SrCuNpO5 (P-1) | HSE | computed E_gap 2.74 eV